## m-hafnium dioxide, Sc_Hf–W_Hf, charge +2, spin 1/2, about C1 symmetry, nucleus: Hf with 7 O at 2.03 to 2.20 Å, 2.14 Å from the atom with the most spin
HSE06 results
remark: the isotropic part lacks core polarization
principal component of A(¹⁷⁷Hf) with the smallest absolute value: -17.2 MHz
principal component of A(¹⁷⁷Hf) with the second-largest magnitude: -18.4 MHz
largest-magnitude principal value of the ¹⁷⁷Hf hyperfine tensor: -20.2 MHz